First-principles data

V2MoRu (P4/mmm)
functional: HSE12s
density of states within about 0.2 eV of the Fermi energy: 0.334 states/eV per atom
average band velocity magnitude at E_F: 5.190 10⁵ m/s

antiperovskite InLa₃O, +2.25% uniaxial deformation along [110], cell otherwise fixed
functional: r²SCAN+D4
density of states within about 0.2 eV of the Fermi energy: 0.600 states/eV per atom
energy relative to the unstrained structure: 4.941 meV per atom
axial stress under uniaxial loading (tensile positive): 2.593 GPa

In₂Ir (Fm3̄m)
functional: DFT-PBEsol
density of states within about 0.2 eV of the Fermi energy: 0.487 states/eV per atom
average band velocity magnitude at E_F: 8.314 10⁵ m/s
isotropic shear modulus μ (Hill approximation): 35.03 GPa
aggregate Young's modulus Y (VRH): 95.87 GPa
elastic stiffness coefficient c11: 166.1 GPa
elastic stiffness coefficient c12: 99.22 GPa

Cu₂Nb₃ (I4/mmm), 4 GPa
functional: r²SCAN+rVV10
density of states within about 0.2 eV of the Fermi energy: 0.577 states/eV per atom

Fe₃Mn₂ (Fmmm), 12 GPa
functional: mBEEF
density of states within about 0.2 eV of the Fermi energy: 0.840 states/eV per atom
near-E_F spin polarization: 39.83 %
maximum local spin moment: 2.319 μ_B

ScTa₃Zr₂ (P6̄2m)
functional: DFT (LDA)
density of states within about 0.2 eV of the Fermi energy: 1.345 states/eV per atom

CNbSiTi (P6̄m2), lattice fixed to that of TiNbGaC
functional: DFT-PBEsol
density of states within about 0.2 eV of the Fermi energy: 0.479 states/eV per atom

NbTa₂W₅ (I4/mmm)
functional: DFT-PBEsol
density of states within about 0.2 eV of the Fermi energy: 0.468 states/eV per atom
isotropic shear modulus μ (Hill approximation): 115.1 GPa
aggregate Young's modulus Y (VRH): 303.2 GPa
elastic stiffness coefficient c11: 462.5 GPa
elastic stiffness coefficient c12: 182.9 GPa
elastic stiffness coefficient c13: 185.1 GPa